{"formula": "GeSi7", "sg": "R3m", "case": "neutral vacant Si site (Va_{Si}) (site 3 of 7), 32-atom cell, Si-rich", "xc": "DFT (r2SCAN)", "remark": "doubtful: it includes the strain energy of another functional's geometry", "formation energy [eV]": 2.85}
{"formula": "rocksalt HfC", "sg": "Fm-3m", "case": "neutral vacant C site (Va_{C}), 32-atom cell, C-rich", "xc": "DFT (PBEsol)", "formation energy [eV]": 1.40}
{"formula": "lithium vanadium aluminum oxide (Li2VAlO4)", "sg": "Pmmn", "case": "neutral Li-on-vanadium antisite (Li_{V}), 32-atom cell, from the pure elements", "xc": "DFT (PBEsol)", "formation energy [eV]": -1.96}
{"formula": "copper indium gallium oxide (Cu2InGaO4)", "sg": "C2/m", "case": "neutral vacant Cu site (Va_{Cu}), 32-atom cell, from the pure elements", "xc": "SevenNet-0 (machine-learned potential)", "formation energy [eV]": 0.83}
{"formula": "Si-XII", "case": "neutral Si vacancy (Va_{Si}) (site 1 of 2), 32-atom cell, from the pure elements", "xc": "Tersoff (force field)", "formation energy [eV]": 3.78}
{"formula": "Cd4TeSe3", "sg": "P-43m", "case": "neutral vacant Se site (Va_{Se}), 32-atom cell, from the pure elements", "xc": "SevenNet-0+D3(BJ) (machine-learned potential)", "formation energy [eV]": 2.51}
{"formula": "Hf2Se3Te", "sg": "P21/m", "case": "neutral O interstitial (O_{i}), 24-atom cell, from the pure elements", "xc": "DFT (LDA)", "remark": "doubtful: it includes the strain energy of another functional's geometry", "formation energy [eV]": -2.73}
{"formula": "indium gallium nitride (InGaN2)", "sg": "P3m1", "case": "neutral vacant N site (Va_{N}) (next to 3 Ga and 1 In), 36-atom cell, from the pure elements", "xc": "DFT (PBEsol)", "formation energy [eV]": 2.64}
{"formula": "γ-CuI", "case": "neutral vacant I site (Va_{I}), 32-atom cell, I-rich", "xc": "DFT (LDA)", "formation energy [eV]": 2.99}
{"formula": "KNa4Cl5", "sg": "Immm", "case": "neutral H interstitial, 30-atom cell, from the pure elements", "xc": "SevenNet-0 (machine-learned potential)", "formation energy [eV]": 2.24}
{"formula": "hafnium zirconium nitride (HfZrN2)", "sg": "P-1", "case": "neutral vacant N site (Va_{N}) (next to 4 Hf and 2 Zr), 32-atom cell, from the pure elements", "xc": "SevenNet-l3i5 (machine-learned potential)", "formation energy [eV]": 3.22}
{"formula": "CdZnSe2", "sg": "R3m", "case": "neutral Se vacancy (next to 1 Cd and 3 Zn), under +2% of biaxial strain in the (0001) plane ({111} on the underlying cubic axes), 28-atom cell, from the pure elements", "xc": "DFT (r2SCAN)", "remark": "doubtful: it includes the strain energy of another functional's geometry", "formation energy [eV]": 3.41}
{"formula": "NaRbH2O2", "sg": "Pm", "case": "neutral vacant O site (Va_{O}) (5-fold site), under +1% of biaxial strain in the (001) plane (on the ordered crystal's own axes), 36-atom cell, from the pure elements", "xc": "DFT (LDA)", "remark": "doubtful: it includes the strain energy of another functional's geometry", "formation energy [eV]": 4.03}
{"formula": "gallium aluminum nitride (GaAl4N5)", "sg": "R3m", "case": "neutral Ga-on-Al antisite (Ga_{Al}) (site 4 of 4), 40-atom cell, from the pure elements", "xc": "DFT (PBEsol)", "formation energy [eV]": 1.75}
{"formula": "Sb4Se3Te3", "sg": "P-1", "case": "neutral vacant Te site (Va_{Te}) (3-fold site), 30-atom cell, from the pure elements", "xc": "PBE+D3(BJ)", "formation energy [eV]": 1.51}
{"formula": "Ga2O3", "sg": "P-1", "case": "neutral O vacancy (site 1 of 3), 30-atom cell, Ga-rich", "xc": "PW91", "remark": "doubtful: it includes the strain energy of another functional's geometry", "formation energy [eV]": 0.62}
{"formula": "wurtzite AlAs", "sg": "P63mc", "case": "neutral H interstitial (H_{i}), 36-atom cell, As-rich", "xc": "DFT (LDA)", "remark": "doubtful: it includes the strain energy of another functional's geometry", "formation energy [eV]": 1.52}
{"formula": "GeSi3O8", "sg": "Cmmm", "case": "neutral vacant Si site (Va_{Si}) (site 2 of 2), 24-atom cell, from the pure elements", "xc": "DFT (PBEsol)", "formation energy [eV]": 14.11}
{"formula": "lanthanum iron silicide (LaFeSi)", "sg": "P4/nmm", "case": "neutral Fe self-interstitial (Fe_{i}), 24-atom cell, from the pure elements", "xc": "LAK", "remark": "doubtful: it includes the strain energy of another functional's geometry", "formation energy [eV]": 3.25}
{"formula": "SnGeSiN4", "sg": "P21/m", "case": "neutral vacant Ge site (Va_{Ge}), 28-atom cell, from the pure elements", "xc": "DFT (PBEsol)", "remark": "doubtful: it includes the strain energy of another functional's geometry", "formation energy [eV]": 9.32}
{"formula": "NbPS", "sg": "Immm", "case": "neutral Li interstitial (Li_{i}), 30-atom cell, from the pure elements", "xc": "DFT (PBE)", "formation energy [eV]": 0.48}
{"formula": "ScPtIn", "sg": "P31m", "case": "neutral In vacancy, 27-atom cell, from the pure elements", "xc": "DFT (PBE)", "remark": "doubtful: it includes the strain energy of another functional's geometry", "formation energy [eV]": 1.70}
{"formula": "B1 AgCl", "case": "neutral vacant Cl site (Va_{Cl}), 32-atom cell, Ag-rich", "xc": "DFT (LDA)", "formation energy [eV]": 0.54}
{"formula": "VMoS2Te2", "sg": "P3m1", "case": "neutral vanadium-on-Mo antisite, 24-atom cell, from the pure elements", "xc": "DFT (LDA)", "remark": "doubtful: it includes the strain energy of another functional's geometry", "formation energy [eV]": -0.02}